Formula & Space group & Case & Method & Remark & Result \\
\hline
monoclinic ZrO2, space group P21/c, doped with yttrium (6.25% of cation sites) and containing 1.56% compensating oxygen vacancies & - & film constrained in plane to the (001) net of the polar phase, biaxially strained by -3%, own lowest-energy orientation, alloy modeled by one Zr30Y2O63 SQS & DFT (PBEsol) & not checked against measurements & calculated bandgap (counting any defect levels) 3.58 eV \\
Ag (silver) & Fm-3m & suspended (111)-oriented film, 0.95 nm in thickness,, thickness 4 ML, temperature 300 K, current direction [10-1] & DFT (r2SCAN) & not checked against measurements & Sharvin conductance per unit width 11.5 G₀/nm; ballistic electrical conductance divided by cross-section area 0.942 ×10¹⁵ S/m²; (G_bal/A)/(G_bal/A)_bulk 1.04; conductivity ratio σ/σ_bulk assuming equal, constant relaxation times 0.998 \\